Relaxed structures from a DFT study of these cases:
- atomic B on the Mo(100) surface; 1.3 B atoms/nm²
- subsurface interstitial B under the Mo(100) surface; 1.3 B atoms/nm²
- inward diffusion of B at the Mo(100) surface; 1.3 B atoms/nm²
- outward diffusion of B at the Mo(100) surface; 1.3 B atoms/nm²
- the transition state for diffusion of B into the Mo(100) surface; 1.3 B atoms/nm²

They can include metastable forms, forms that only their symmetry keeps from distorting, and reference structures, such as a clean host or a free molecule. Many lattices were held, and may come from another functional. Learned potentials proposed many of the starting structures, and made any amorphous part.

A slab (1 B and 56 Mo atoms), relaxed in rev-vdW-DF2 with the first 16 atoms held:
57
Lattice="8.9059 0 0 0 8.9059 0 0 0 22.9" pbc="T T F"
Mo 2.227 0 5.5
Mo 6.679 0 5.5
Mo 0 2.227 5.5
Mo 4.453 2.227 5.5
Mo 2.227 4.453 5.5
Mo 6.679 4.453 5.5
Mo 0 6.679 5.5
Mo 4.453 6.679 5.5
Mo 0 0 7.074
Mo 4.453 0 7.074
Mo 2.227 2.227 7.074
Mo 6.679 2.227 7.074
Mo 0 4.453 7.074
Mo 4.453 4.453 7.074
Mo 2.227 6.679 7.074
Mo 6.679 6.679 7.074
Mo 2.229 0 8.622
Mo 6.677 0 8.622
Mo 0 2.225 8.622
Mo 4.453 2.224 8.622
Mo 2.228 4.453 8.622
Mo 6.678 4.453 8.622
Mo 0 6.681 8.622
Mo 4.453 6.682 8.623
Mo 0 0 10.21
Mo 4.453 0 10.233
Mo 2.229 2.224 10.218
Mo 6.676 2.224 10.218
Mo 0 4.453 10.193
Mo 4.453 4.453 10.21
Mo 2.229 6.682 10.218
Mo 6.676 6.682 10.218
Mo 2.237 0 11.773
Mo 6.668 0 11.773
Mo 0 2.201 11.763
Mo 4.453 2.216 11.773
Mo 2.252 4.453 11.763
Mo 6.654 4.453 11.763
Mo 0 6.705 11.763
Mo 4.453 6.69 11.773
Mo 0 4.453 13.245
Mo 0 0 13.372
Mo 4.453 0 13.436
Mo 2.229 2.224 13.399
Mo 6.677 2.224 13.399
Mo 4.453 4.453 13.372
Mo 2.229 6.682 13.399
Mo 6.677 6.682 13.399
Mo 2.129 0 14.774
Mo 6.777 0 14.775
Mo 0 2.33 14.835
Mo 4.453 2.324 14.775
Mo 2.122 4.453 14.835
Mo 6.784 4.453 14.835
Mo 0 6.575 14.835
Mo 4.453 6.581 14.775
B 0 4.452 15.538

A slab (1 B and 56 Mo atoms), relaxed in rev-vdW-DF2 with the first 16 atoms held:
57
Lattice="8.9059 0 0 0 8.9059 0 0 0 22.9" pbc="T T F"
Mo 2.227 0 5.5
Mo 6.679 0 5.5
Mo 0 2.227 5.5
Mo 4.453 2.227 5.5
Mo 2.227 4.453 5.5
Mo 6.679 4.453 5.5
Mo 0 6.679 5.5
Mo 4.453 6.679 5.5
Mo 0 0 7.074
Mo 4.453 0 7.074
Mo 2.227 2.227 7.074
Mo 6.679 2.227 7.074
Mo 0 4.453 7.074
Mo 4.453 4.453 7.074
Mo 2.227 6.679 7.074
Mo 6.679 6.679 7.074
Mo 6.678 0 8.618
Mo 0.001 2.227 8.619
Mo 4.457 2.23 8.617
Mo 2.226 4.454 8.619
Mo 6.686 4.458 8.648
Mo 4.454 6.679 8.619
Mo 8.899 6.676 8.647
Mo 2.223 8.902 8.617
Mo 4.444 0.007 10.2
Mo 2.236 2.22 10.201
Mo 6.688 2.237 10.205
Mo 0.01 4.442 10.234
Mo 4.467 4.463 10.207
Mo 2.212 6.67 10.207
Mo 6.669 6.69 10.234
Mo 8.896 8.895 10.207
Mo 6.668 0.037 11.749
Mo 0.011 2.19 11.749
Mo 4.468 2.243 11.755
Mo 2.279 4.433 11.754
Mo 6.733 4.498 11.839
Mo 8.852 6.634 11.839
Mo 4.401 6.698 11.754
Mo 2.211 8.891 11.756
Mo 4.412 0.071 13.357
Mo 2.267 2.158 13.358
Mo 6.679 2.238 13.358
Mo 4.494 4.463 13.37
Mo 2.185 6.67 13.369
Mo -0.001 8.894 13.361
Mo 0.346 4.154 13.504
B 7.792 5.567 13.542
Mo 6.332 6.982 13.507
Mo 2.397 0.026 14.839
Mo 4.284 2.195 14.839
Mo 6.654 4.3 14.819
Mo 0.031 6.829 14.819
Mo 6.848 0.112 14.875
Mo 8.741 2.118 14.873
Mo 2.523 4.444 14.886
Mo 4.157 6.694 14.887

A slab (1 B and 56 Mo atoms), relaxed in rev-vdW-DF2 with the first 16 atoms held:
57
Lattice="8.9059 0 0 0 8.9059 0 0 0 22.9" pbc="T T F"
Mo 2.227 0 5.5
Mo 6.679 0 5.5
Mo 0 2.227 5.5
Mo 4.453 2.227 5.5
Mo 2.227 4.453 5.5
Mo 6.679 4.453 5.5
Mo 0 6.679 5.5
Mo 4.453 6.679 5.5
Mo 0 0 7.074
Mo 4.453 0 7.074
Mo 2.227 2.227 7.074
Mo 6.679 2.227 7.074
Mo 0 4.453 7.074
Mo 4.453 4.453 7.074
Mo 2.227 6.679 7.074
Mo 6.679 6.679 7.074
Mo 2.255 0 8.623
Mo 6.651 0 8.621
Mo 4.453 2.228 8.636
Mo 8.905 2.255 8.622
Mo 2.229 4.453 8.638
Mo 6.677 4.453 8.636
Mo 4.453 6.678 8.636
Mo 8.905 6.651 8.621
Mo 0 0 10.008
Mo 4.453 0 10.225
Mo 2.223 2.223 10.237
Mo 6.682 2.224 10.242
Mo 4.453 4.453 10.213
Mo 8.905 4.453 10.227
Mo 2.223 6.683 10.238
Mo 6.682 6.682 10.242
Mo 6.722 -0.001 11.825
Mo 4.455 2.22 11.791
Mo 8.9 2.186 11.823
Mo 2.219 4.453 11.794
Mo 6.685 4.453 11.786
Mo 4.456 6.686 11.79
Mo 8.9 6.72 11.823
Mo 2.184 8.905 11.827
B 0.002 0.001 12.104
Mo 4.462 0 13.355
Mo 4.463 4.454 13.375
Mo 8.899 4.454 13.36
Mo 2.194 2.209 13.454
Mo 6.7 2.206 13.474
Mo 2.195 6.695 13.458
Mo 6.699 6.699 13.476
Mo 8.902 0 14.164
Mo 4.364 2.26 14.814
Mo 2.343 4.441 14.82
Mo 6.65 4.444 14.801
Mo 4.371 6.652 14.811
Mo 2.512 0 14.913
Mo 6.445 0.001 14.916
Mo 8.904 2.488 14.916
Mo 8.902 6.425 14.916

A slab (1 B and 56 Mo atoms), relaxed in rev-vdW-DF2 with the first 16 atoms held:
57
Lattice="8.9059 0 0 0 8.9059 0 0 0 22.9" pbc="T T F"
Mo 2.227 0 5.5
Mo 6.679 0 5.5
Mo 0 2.227 5.5
Mo 4.453 2.227 5.5
Mo 2.227 4.453 5.5
Mo 6.679 4.453 5.5
Mo 0 6.679 5.5
Mo 4.453 6.679 5.5
Mo 0 0 7.074
Mo 4.453 0 7.074
Mo 2.227 2.227 7.074
Mo 6.679 2.227 7.074
Mo 0 4.453 7.074
Mo 4.453 4.453 7.074
Mo 2.227 6.679 7.074
Mo 6.679 6.679 7.074
Mo 2.225 0.002 8.632
Mo 6.681 0 8.63
Mo 0 2.224 8.625
Mo 4.453 2.225 8.627
Mo 2.227 4.452 8.623
Mo 6.682 4.455 8.617
Mo 0.003 6.679 8.622
Mo 4.453 6.684 8.624
Mo 0.004 -0.001 10.224
Mo 2.223 2.215 10.217
Mo 6.681 2.227 10.206
Mo 4.455 4.461 10.195
Mo 8.9 4.452 10.22
Mo 2.225 6.689 10.231
Mo 6.684 6.685 10.223
Mo 4.452 8.904 10.198
Mo 2.2 4.457 11.733
Mo 6.7 4.462 11.728
Mo 6.696 -0.001 11.79
Mo 0.015 2.223 11.789
Mo 4.441 2.199 11.77
Mo 0.017 6.666 11.765
Mo 4.456 6.705 11.773
Mo 2.221 8.888 11.789
Mo 4.445 0.004 13.332
Mo 6.672 2.286 13.334
Mo 4.425 4.442 13.257
Mo 2.215 2.27 13.428
Mo 8.888 4.468 13.414
Mo 6.693 6.653 13.405
Mo 0.027 8.858 13.394
Mo 2.247 6.648 13.467
B 2.157 4.455 14.083
Mo 2.35 0.197 14.842
Mo 6.658 0.263 14.833
Mo 8.794 2.001 14.813
Mo 6.539 4.457 14.811
Mo 8.874 6.637 14.761
Mo 4.523 2 14.895
Mo 4.56 6.85 14.895
Mo 3.748 4.592 15.578

A slab (1 B and 56 Mo atoms), relaxed in rev-vdW-DF2 with the first 16 atoms held:
57
Lattice="8.9059 0 0 0 8.9059 0 0 0 22.9" pbc="T T F"
Mo 2.227 0 5.5
Mo 6.679 0 5.5
Mo 0 2.227 5.5
Mo 4.453 2.227 5.5
Mo 2.227 4.453 5.5
Mo 6.679 4.453 5.5
Mo 0 6.679 5.5
Mo 4.453 6.679 5.5
Mo 0 0 7.074
Mo 4.453 0 7.074
Mo 2.227 2.227 7.074
Mo 6.679 2.227 7.074
Mo 0 4.453 7.074
Mo 4.453 4.453 7.074
Mo 2.227 6.679 7.074
Mo 6.679 6.679 7.074
Mo 2.213 0.014 8.638
Mo 4.397 2.217 8.599
Mo 8.891 2.242 8.646
Mo 6.694 4.438 8.646
Mo 2.283 4.463 8.599
Mo 0.009 6.735 8.598
Mo 4.467 6.665 8.638
Mo 6.67 8.851 8.598
Mo 8.893 0.003 10.238
Mo 6.388 1.94 10.237
Mo 2.222 2.236 10.237
B 7.793 3.34 10.228
Mo 4.458 4.443 10.237
Mo 0.292 4.739 10.238
Mo 2.279 6.733 10.238
Mo 6.692 6.676 10.239
Mo 4.4 8.853 10.238
Mo 2.213 0.019 11.825
Mo 8.883 2.243 11.804
Mo 6.703 4.437 11.804
Mo 4.467 6.661 11.825
Mo 4.385 2.218 11.865
Mo 2.294 4.461 11.865
Mo 0.006 6.742 11.859
Mo 6.674 8.844 11.86
Mo 0.023 0.007 13.437
Mo 2.191 2.231 13.441
Mo 6.647 2.206 13.412
Mo 4.488 4.449 13.441
Mo 0.033 4.474 13.412
Mo 2.219 6.692 13.421
Mo 6.657 6.673 13.438
Mo 4.46 8.893 13.42
Mo 8.705 2.233 14.829
Mo 6.882 4.445 14.829
Mo 2.442 0.004 14.873
Mo 6.891 0.008 14.865
Mo 4.232 2.207 14.872
Mo 2.447 4.471 14.872
Mo 4.237 6.678 14.874
Mo 8.695 6.673 14.865

A slab (1 B and 56 Mo atoms), relaxed in rev-vdW-DF2 with the first 16 atoms held:
57
Lattice="8.9059 0 0 0 8.9059 0 0 0 22.9" pbc="T T F"
Mo 2.227 0 5.5
Mo 6.679 0 5.5
Mo 0 2.227 5.5
Mo 4.453 2.227 5.5
Mo 2.227 4.453 5.5
Mo 6.679 4.453 5.5
Mo 0 6.679 5.5
Mo 4.453 6.679 5.5
Mo 0 0 7.074
Mo 4.453 0 7.074
Mo 2.227 2.227 7.074
Mo 6.679 2.227 7.074
Mo 0 4.453 7.074
Mo 4.453 4.453 7.074
Mo 2.227 6.679 7.074
Mo 6.679 6.679 7.074
Mo 4.45 6.679 8.339
Mo 6.683 0.003 8.645
Mo 6.683 4.45 8.645
Mo 0.002 6.679 8.647
Mo 2.227 0.001 8.651
Mo 0.002 2.226 8.655
Mo 4.45 2.226 8.653
Mo 2.227 4.452 8.651
Mo 2.238 2.226 10.247
Mo 0.003 4.46 10.249
Mo 0.003 8.899 10.249
Mo 6.673 2.226 10.256
Mo 4.456 4.471 10.276
Mo 2.247 6.679 10.271
B 4.454 6.679 10.343
Mo 6.663 6.679 10.27
Mo 4.456 8.888 10.276
Mo 0.003 2.226 11.808
Mo 8.892 6.679 11.839
Mo 2.238 0.003 11.874
Mo 6.685 0 11.86
Mo 4.454 2.226 11.861
Mo 2.238 4.45 11.874
Mo 6.685 4.453 11.861
Mo 4.439 6.679 12.339
Mo 0.013 0.009 13.424
Mo 2.201 2.227 13.426
Mo 6.681 2.226 13.428
Mo 0.014 4.443 13.424
Mo 4.499 0.061 13.541
Mo 4.5 4.391 13.541
Mo 2.098 6.68 13.51
Mo 6.727 6.679 13.525
Mo 2.418 0.026 14.929
Mo 6.921 0.034 14.913
Mo 4.204 2.225 14.933
Mo 8.722 2.225 14.865
Mo 2.419 4.429 14.929
Mo 6.922 4.42 14.913
Mo 8.756 6.678 14.904
Mo 4.068 6.677 15.025

A slab (1 B and 56 Mo atoms), relaxed in rev-vdW-DF2 with the first 16 atoms held:
57
Lattice="8.9059 0 0 0 8.9059 0 0 0 22.9" pbc="T T F"
Mo 2.227 0 5.5
Mo 6.679 0 5.5
Mo 0 2.227 5.5
Mo 4.453 2.227 5.5
Mo 2.227 4.453 5.5
Mo 6.679 4.453 5.5
Mo 0 6.679 5.5
Mo 4.453 6.679 5.5
Mo 0 0 7.074
Mo 4.453 0 7.074
Mo 2.227 2.227 7.074
Mo 6.679 2.227 7.074
Mo 0 4.453 7.074
Mo 4.453 4.453 7.074
Mo 2.227 6.679 7.074
Mo 6.679 6.679 7.074
Mo 6.665 0.015 8.649
Mo 0.053 2.237 8.598
Mo 4.467 2.212 8.649
Mo 2.243 4.437 8.636
Mo 6.692 4.508 8.597
Mo 4.441 6.625 8.597
Mo 8.89 6.695 8.637
Mo 2.173 8.895 8.598
Mo 8.904 0.013 10.24
B 5.566 1.113 10.233
Mo 2.228 2.213 10.24
Mo 6.965 2.518 10.238
Mo 4.463 4.45 10.236
Mo 0.052 4.503 10.238
Mo 2.174 6.629 10.238
Mo 6.669 6.683 10.236
Mo 4.167 8.614 10.238
Mo 6.671 0.016 11.8
Mo 4.462 2.21 11.8
Mo 2.248 4.433 11.823
Mo 8.884 6.699 11.823
Mo 0.06 2.238 11.863
Mo 6.696 4.523 11.861
Mo 4.436 6.61 11.861
Mo 2.166 8.895 11.863
Mo 0.013 0.006 13.444
Mo 2.214 2.221 13.444
Mo 6.672 2.239 13.399
Mo 4.479 4.443 13.437
Mo 0.034 4.466 13.421
Mo 2.192 6.666 13.421
Mo 6.654 6.69 13.438
Mo 4.46 8.894 13.399
Mo 6.853 0.011 14.837
Mo 4.279 2.215 14.837
Mo 8.665 2.241 14.874
Mo 2.441 4.43 14.861
Mo 6.915 4.445 14.87
Mo 4.218 6.687 14.87
Mo 8.691 6.703 14.862
Mo 2.467 8.891 14.874

A slab (1 B and 56 Mo atoms), relaxed in rev-vdW-DF2 with the first 16 atoms held:
57
Lattice="8.9059 0 0 0 8.9059 0 0 0 22.9" pbc="T T F"
Mo 2.227 0 5.5
Mo 6.679 0 5.5
Mo 0 2.227 5.5
Mo 4.453 2.227 5.5
Mo 2.227 4.453 5.5
Mo 6.679 4.453 5.5
Mo 0 6.679 5.5
Mo 4.453 6.679 5.5
Mo 0 0 7.074
Mo 4.453 0 7.074
Mo 2.227 2.227 7.074
Mo 6.679 2.227 7.074
Mo 0 4.453 7.074
Mo 4.453 4.453 7.074
Mo 2.227 6.679 7.074
Mo 6.679 6.679 7.074
Mo 2.227 0.003 8.624
Mo 6.678 0 8.622
Mo 4.454 2.226 8.63
Mo 8.905 2.226 8.625
Mo 2.227 4.45 8.624
Mo 6.678 4.453 8.622
Mo 4.451 6.679 8.625
Mo 8.905 6.679 8.617
Mo 4.454 0.009 10.228
Mo 8.903 0.001 10.214
Mo 2.229 2.226 10.198
Mo 6.673 2.226 10.218
Mo 4.454 4.444 10.228
Mo 8.903 4.452 10.213
Mo 2.227 6.679 10.202
Mo 6.684 6.679 10.219
Mo 4.475 6.679 11.739
Mo 8.888 6.679 11.73
Mo 2.233 0.029 11.77
Mo 6.664 0.002 11.775
Mo 4.462 2.226 11.784
Mo 8.885 2.227 11.778
Mo 2.233 4.424 11.77
Mo 6.664 4.451 11.775
Mo 2.233 2.226 13.34
Mo 2.245 6.679 13.27
Mo 6.64 2.226 13.391
Mo 0.009 4.48 13.371
Mo 6.701 6.68 13.397
Mo 0.009 8.879 13.371
Mo 4.446 4.482 13.458
Mo 4.446 8.877 13.458
B 4.536 6.679 14.087
Mo 6.801 0.02 14.776
Mo 4.309 2.227 14.827
Mo 8.805 2.227 14.776
Mo 6.801 4.432 14.776
Mo 0.095 6.68 14.811
Mo 2.157 0.199 14.886
Mo 2.157 4.254 14.886
Mo 2.95 6.68 15.565

A slab (1 B and 56 Mo atoms), relaxed in rev-vdW-DF2 with the first 16 atoms held:
57
Lattice="8.9059 0 0 0 8.9059 0 0 0 22.9" pbc="T T F"
Mo 2.227 0 5.5
Mo 6.679 0 5.5
Mo 0 2.227 5.5
Mo 4.453 2.227 5.5
Mo 2.227 4.453 5.5
Mo 6.679 4.453 5.5
Mo 0 6.679 5.5
Mo 4.453 6.679 5.5
Mo 0 0 7.074
Mo 4.453 0 7.074
Mo 2.227 2.227 7.074
Mo 6.679 2.227 7.074
Mo 0 4.453 7.074
Mo 4.453 4.453 7.074
Mo 2.227 6.679 7.074
Mo 6.679 6.679 7.074
Mo 0 2.226 8.626
Mo 4.453 2.224 8.619
Mo 2.224 4.453 8.625
Mo 6.681 4.453 8.625
Mo 0 6.68 8.63
Mo 4.453 6.677 8.627
Mo 2.226 8.904 8.621
Mo 6.68 8.904 8.621
Mo 4.453 0.004 10.222
Mo 2.226 2.224 10.214
Mo 6.68 2.224 10.214
Mo 0 4.456 10.196
Mo 4.453 4.452 10.201
Mo 2.218 6.682 10.225
Mo 6.688 6.682 10.225
Mo 0 8.902 10.224
Mo 4.453 2.203 11.734
Mo 4.453 6.706 11.745
Mo 0 2.203 11.777
Mo 2.199 4.454 11.771
Mo 6.706 4.454 11.771
Mo 0 6.695 11.784
Mo 2.224 8.892 11.767
Mo 6.682 8.892 11.767
Mo 0 4.463 13.319
Mo 4.453 4.479 13.27
Mo 4.453 0.02 13.402
Mo 2.253 2.218 13.38
Mo 6.653 2.217 13.38
Mo 2.253 6.679 13.446
Mo 6.653 6.679 13.447
Mo 0 8.882 13.421
B 4.453 6.757 14.108
Mo 2.217 0.038 14.761
Mo 6.686 0.037 14.761
Mo 0.002 2.293 14.78
Mo 4.453 2.366 14.813
Mo 0.002 6.512 14.828
Mo 2.017 4.362 14.898
Mo 6.888 4.362 14.898
Mo 4.456 5.143 15.579

A slab (1 B and 56 Mo atoms), relaxed in rev-vdW-DF2 with the first 16 atoms held:
57
Lattice="8.9059 0 0 0 8.9059 0 0 0 22.9" pbc="T T F"
Mo 2.227 0 5.5
Mo 6.679 0 5.5
Mo 0 2.227 5.5
Mo 4.453 2.227 5.5
Mo 2.227 4.453 5.5
Mo 6.679 4.453 5.5
Mo 0 6.679 5.5
Mo 4.453 6.679 5.5
Mo 0 0 7.074
Mo 4.453 0 7.074
Mo 2.227 2.227 7.074
Mo 6.679 2.227 7.074
Mo 0 4.453 7.074
Mo 4.453 4.453 7.074
Mo 2.227 6.679 7.074
Mo 6.679 6.679 7.074
Mo 2.223 0.002 8.622
Mo 4.452 2.228 8.62
Mo 8.886 2.215 8.629
Mo 2.246 4.464 8.63
Mo 6.681 4.451 8.62
Mo 0.004 6.678 8.622
Mo 4.461 6.69 8.625
Mo 6.671 8.895 8.625
Mo 4.439 0.012 10.223
Mo 2.212 2.232 10.214
Mo 6.622 2.216 10.186
Mo 0.014 4.447 10.214
Mo 4.51 4.463 10.186
Mo 2.238 6.731 10.195
Mo 6.693 6.668 10.223
Mo 8.894 8.854 10.195
B 1.113 3.34 11.726
Mo 2.211 0.002 11.808
Mo 8.604 1.949 11.846
Mo 4.438 2.245 11.807
Mo 6.695 4.434 11.807
Mo 2.528 4.73 11.847
Mo 0.015 6.677 11.808
Mo 4.5 6.728 11.811
Mo 6.632 8.857 11.811
Mo 4.445 0.004 13.405
Mo 2.199 2.265 13.36
Mo 0.028 4.413 13.36
Mo 6.687 6.674 13.406
Mo 6.563 2.191 13.464
Mo 4.57 4.488 13.464
Mo 2.208 6.748 13.47
Mo 0.019 8.837 13.47
Mo 8.65 2.147 14.843
Mo 2.484 4.53 14.844
Mo 2.434 0.098 14.864
Mo 4.194 2.254 14.868
Mo 6.938 4.424 14.868
Mo 8.698 6.582 14.864
Mo 4.265 6.707 14.87
Mo 6.867 8.877 14.87

A slab (1 B and 56 Mo atoms), relaxed in rev-vdW-DF2 with the first 16 atoms held:
57
Lattice="8.9059 0 0 0 8.9059 0 0 0 22.9" pbc="T T F"
Mo 2.227 0 5.5
Mo 6.679 0 5.5
Mo 0 2.227 5.5
Mo 4.453 2.227 5.5
Mo 2.227 4.453 5.5
Mo 6.679 4.453 5.5
Mo 0 6.679 5.5
Mo 4.453 6.679 5.5
Mo 0 0 7.074
Mo 4.453 0 7.074
Mo 2.227 2.227 7.074
Mo 6.679 2.227 7.074
Mo 0 4.453 7.074
Mo 4.453 4.453 7.074
Mo 2.227 6.679 7.074
Mo 6.679 6.679 7.074
Mo 6.68 4.453 8.514
Mo 6.679 0 8.629
Mo 0.011 2.233 8.626
Mo 4.442 2.233 8.626
Mo 0.003 6.682 8.645
Mo 4.451 6.682 8.645
Mo 2.226 8.901 8.64
Mo 2.226 4.464 8.652
Mo 2.226 2.231 10.205
Mo 6.68 2.197 10.177
Mo 2.226 6.677 10.234
Mo 6.679 6.667 10.162
Mo 4.454 8.898 10.232
Mo 8.905 8.898 10.231
Mo 4.505 4.474 10.27
Mo 8.853 4.475 10.27
B 6.679 4.343 10.726
Mo 2.227 0.011 11.788
Mo 6.679 0.023 11.784
Mo 0.033 2.206 11.767
Mo 4.42 2.206 11.767
Mo 2.226 4.465 11.791
Mo 0.012 6.738 11.892
Mo 4.44 6.739 11.891
Mo 6.679 5.439 12.593
Mo 6.68 2.37 13.258
Mo 2.227 2.181 13.401
Mo 0.092 4.305 13.385
Mo 4.361 4.305 13.384
Mo 2.226 6.718 13.43
Mo 0.003 0.052 13.465
Mo 4.45 0.052 13.466
Mo 6.68 7.513 14.099
Mo 2.227 0.027 14.816
Mo 2.227 4.632 14.84
Mo 4.516 6.344 14.821
Mo 8.843 6.345 14.821
Mo 0.121 2.172 14.864
Mo 4.333 2.171 14.864
Mo 6.68 4.622 14.926
Mo 6.68 0.928 15.201
